Simulation summary

[PBE0-D3(BJ)] gaseous Zr(tBu)(OMe)3: dipole moment = 1.91 D, HOMO energy = -5.87 eV, calculated HOMO-LUMO gap = 5.51 eV, zero-point energy = 638.6 kJ/mol, standard entropy at 298 K = 586 J/(mol K), harmonic wavenumber of the strongest infrared band = 1208 cm-1